BaMg3Si2 [C2/m, no. 12]; r2SCAN meta-GGA; atomic volume 24 A^3/atom
TlSbH2Cl8 [P-1, no. 2]; r2SCAN+rVV10; atomic volume 26 A^3/atom